Simulation summary

Compound; System; Functional; Remark; Result
Zn(C2H5)/Co(0001); -; rev-vdW-DF2; this method missed its lab check; formation energy (reference species: Zn(s), CH4(g), H2(g)) 0.77 eV
In2O3 in the amorphous phase; "In atom (neighbours O at 2.08, 2.13, 2.15, 2.18 and 2.20 Å; nearest metal In at 3.25 Å; 2.57 Å from the defect) at interstitial H (charge +1; as a hydroxyl; nearest metals In at 2.6 Å, In at 2.6 Å, In at 2.7 Å, In at 3.1 Å and In at 3.3 Å)"; r²SCAN ΔSCF; "not checked against measurements; a learned potential made the glass; without the cell's charged background, about 0.2 eV higher per unit of positive charge"; In 3d core-level binding energy shift relative to the In average in the defect-free film 0.11 eV
reaction AlCpCl* → AlCl* + (Cp)* on Al-terminated γ-TiAl(110); -; rev-vdW-DF2; "this method missed its lab check; the saddle has no imaginary mode on a rigid slab"; activation energy (Ea) relative to the adsorbed reactant state 0.42 eV
amorphous In-Ga-Zn oxide (In:Ga:Zn = 4:1:1); "In atom (with a share of the trapped electrons; neighbours O at 2.12, 2.16, 2.24, 2.46 and 2.51 Å; nearest metal In at 2.81 Å; 3.75 Å from the defect) at interstitial H (charge -1; as a hydroxyl; nearest metals Ga at 2.3 Å, In at 2.4 Å, In at 2.6 Å, Zn at 2.7 Å and In at 2.7 Å)"; HSE06 on r²SCAN geometries; "such values missed their lab check, which had only other elements; a learned potential made the glass; metals trap two of the electrons, and in HSE06 such forms are almost never as stable as charge +1"; "nuclear quadrupole interaction constant C_Q(¹¹⁵In) -306 MHz; ηQ 0.18"
post-reaction complex of the silylation WOF4 + SiH4 → WO(SiH3)F3 + HF in the gas phase; total electron spin 0; ωB97M-V//ωB97X-D3(BJ); not checked against measurements; enthalpy relative to the separated reactants at 298 K 97.9 kJ mol⁻¹
near-interface Si dangling bond with three Si neighbours in HfO2/SiO2/Si(001); 0.6 Å into the Si from interface 4, the lower (001) face of Si against SiO2, total charge 0, reaction: Si• + H2 → Si-H + H; r²SCAN+rVV10; "one path at one site in one model; the released atom ends up bonded, not free; an end point may not be fully relaxed; more than one step, with one saddle converged; the path dips below its end; the same calculation in HSE06 missed its lab check"; backward barrier 0.66 eV
P-4m2 phase of Si3Ge with aluminum substituted for 6.25% of its germanium atoms (7.5×10²⁰ dopants per cm³); ordered alloy, neutral dopants in a periodic supercell, undoped r2SCAN lattice parameters, without SOC; HSE06 on r²SCAN geometries; not checked against measurements; "Fermi level depth below the valence band maximum (undoped host, rigid-band approximation, same hole concentration) 0.277 eV; electronic density of states at EF from the undoped band structure, held rigid with the same number of valence band holes 4.4e+21 per eV per cm³"
gaseous MnCl; name: manganese monochloride; r²SCAN-D4//ωB97X-D3(BJ); the quintet is spin-contaminated, so the true gap may differ much; electronic energy of the quintet state with respect to the septet state 0.81 eV
gaseous OsOF3; name: trifluorooxoosmium; ωB97X-D3(BJ); -; "Os Hirshfeld charge 0.71 e; O Hirshfeld charge -0.15 e; least positive fluorine partial atomic charge (Hirshfeld) -0.20 e; highest net charge on an individual fluorine atom from Hirshfeld population analysis -0.18 e; Hirshfeld spin on Os 0.82; Hirshfeld spin on O -0.07"
Mo(110) with one threefold-site O atom per two top-layer Mo atoms (2×1 periodicity); "O atom (bonded to C; O-C 1.15 Å; one of 3 alike) of intact adsorbed W(CO)6, adsorbate coverage of 0.89 per nm²"; r²SCAN on r²SCAN+rVV10 geometries; "at best metastable, as a reacted form is lower; a charge-transfer final state, so the main line may lie higher"; "net Bader charge of the core-ionized oxygen atom, core-hole charge included -0.72 e; adsorbate Bader electron gain in the core-hole state (overstates charge transfer) 0.80"
ZnF2(110); ligand transfer F* + Hhfac → hfac* + HF, which hands hfac to a top Zn atom (originally bonded to 5 F), 1.65 nm² cell; r²SCAN+rVV10; "not checked against measurements; the product has a lower form"; ΔE_rxn (separated reactants → separated products) -0.15 eV
gaseous ZnHEt; name: ethylhydridozinc; ωB97M-V//ωB97X-D3(BJ); -; "C 2p character of the orbital vacated on vertical ionization 58 %; H 1s character of the orbital vacated on vertical ionization 33 %; fraction of the orbital vacated by vertical ionization not spanned by the occupied free-atom shells 4 %; RMS radius of the orbital vacated by vertical ionization 1.9 Å"
gaseous MoBr(CO)⁺; quintet, cation of: bromo(carbonyl)molybdenum; ωB97X-D3(BJ); -; zero-point vibrational energy (ZPVE) 0.226 eV
α-AlF3(01-12) carrying one AlF3 adspecies; ligand transfer F* + BCl3 → Cl* + BFCl2, which hands Cl to the added Al atom (originally bonded to 5 F), 1.92 nm² supercell; rev-vdW-DF2//r²SCAN+rVV10; not checked against measurements; "ΔE_ads before reaction (negative if bound) -0.79 eV; ΔE_rxn (separated reactants → separated products) -0.24 eV; energy of the adsorbed product state with respect to the separated reactants -0.55 eV; desorption energy of the product molecule 0.32 eV"
Mo_6 cluster on the clean TiN(100) surface; lowest-energy structure found, unreacted with the surface; r²SCAN+rVV10; "this method missed its lab check; the program warned about an electronic state"; reaction energy for cluster(N) → cluster(N−1) + isolated adatom, all adsorbed 2.74 eV
(2×1)-reconstructed Si(001) with all other surface sites left bare; band of the bend of SiH bonded to three Si (2 modes per cell) at the reacting site before the step H* + H* → H2(g) (at neighbouring atoms of two dimers in one row (Si-H and Ge-H)), 2.4 nm² surface cell; rev-vdW-DF2; not checked against measurements; out-of-plane IR intensity per cell 0.0 km/mol
bare W(110); "(cyclopentadienyl)trimethoxohafnium adsorbed on a full inhibitor layer of bis(dimethylamino)dimethylsilane (bound by SiMe2(NMe2)2 → SiC4H12N* + C2H6N*; 1.3 per nm²), 1.48 nm² cell, gas at 10 Pa"; transition-state theory on r²SCAN+rVV10; "not checked against measurements; with estimated vibrations"; log10 θeq of the intact molecule at 250 °C, neglecting reactions -9.0
monoclinic (P21/c) ZrO2 with Sc on 3.12% of the cation sites and F on 1.56% of the anion sites; stress-free, one quasi-random Zr31ScO63F cell; DFT-PBEsol; -; "direction-averaged clamped-strain static permittivity 20.3; smallest principal component of the clamped static dielectric tensor 16.8; intermediate principal value of the clamped static dielectric tensor 21.2; largest eigenvalue of the static dielectric tensor at fixed strain 23.0"
free pair of neutral gallium and niobium atoms; pair energy minus the sum of the isolated-atom energies, lowest state found; scalar-relativistic LDA; not checked against measurements; "interaction energy at a separation of 1.3 Å 36.29 eV; interaction energy at a separation of 1.4 Å 23.13 eV; interaction energy at a separation of 1.5 Å 14.44 eV; interaction energy at a separation of 1.6 Å 8.525 eV; interaction energy at a separation of 1.8 Å 2.100 eV; interaction energy at a separation of 2 Å -0.619 eV"
removal of one hydrogen atom from an isolated SiHFBr molecule to leave SiFBr; -; B2GP-PLYP-D3(BJ)//ωB97X-D3(BJ); not checked against measurements; 0 K bond dissociation energy 1.89 eV
sphalerite-structure AlN:(Mg,Ti) with 25 at.% Mg and 25 at.% Ti relative to all cations; zero external stress, random alloy modelled by one Al24Mg12Ti12N48 SQS; HSE06 on r²SCAN+rVV10 geometries; this method missed its lab check; calculated VBM–CBM gap (counting any defect levels) 2.17 eV
unsupported (011) nanosheet comprising 8 cationic layers of orthorhombic Pca21-ZrO2; polar axis [001], H2O-covered surfaces (2 H2O/38 Å² each); r²SCAN+rVV10; "not checked against measurements; it may have no barrier to the lower form; sensitive to the arrangement of H; only metastable; the k-mesh can miss a band edge"; "electron affinity (EA) based on the bulk conduction band edge, on the face with positive polarisation charge 0.48 eV; electron affinity of the P− face measured from the bulk EC 2.54 eV"
formation of the MoS⁺/Cl⁻ ion pair in electron collisions with free MoSCl molecules; -; r²SCAN-D4//ωB97X-D3(BJ); not checked against measurements; reaction threshold energy from thermochemistry at 0 K 8.36 eV
protolysis reaction WF6(g) + (CH3)2NNH2(g) → W(CH3N(CH3)NH)F5(g) + HF(g); -; ωB97M-V//ωB97X-D3(BJ); this method missed its lab check on activation energies; Δ‡H at 298 K (singlet PES, referenced to separated reactants) 63.5 kJ mol⁻¹